Ba2EuI5Br [#1] was studied in DFT (PBE), where its enthalpy of formation equals -1.81 eV atom⁻¹. Cs2TiCl4 [#63] was studied in HSE06 hybrid DFT, where its maximum atomic magnetic moment μ_max equals 1.42 Bohr magnetons, its Js equals 0.00 T and its energy of the lowest non-ferromagnetic order relative to the ferromagnetic state equals -198 meV per magnetic atom. Within r2SCAN meta-GGA, TiVN2 [#166] is found to have a maximum atomic magnetic moment μ_max of 1.40 Bohr magnetons, a Js of 0.00 T, a spin polarization ratio at the Fermi energy (absolute value) of 0.0 % and an energy of the lowest non-ferromagnetic order relative to the ferromagnetic state of -197 meV per magnetic atom. Within r²SCAN+U, U2O4Br3Cl [#12] is found to have a volumetric mass density of 3.51 g cm⁻³. Within r2SCAN meta-GGA, CsCuF3 [#60] is found to have an enthalpy of formation of -2.34 eV atom⁻¹. Within r2SCAN meta-GGA, Li2IrSn2 [#141] is found to have a compression modulus of 67 GPa. CsAgF2 [#140] was studied in r²SCAN+rVV10, where its compression modulus equals 31 GPa. Na5BiO4 [#8] was studied in r2SCAN meta-GGA, where its volumetric mass density equals 3.97 g cm⁻³, its energy relative to the most stable decomposition products equals 108 meV per atom and its energy of cohesion equals 3.30 eV atom⁻¹.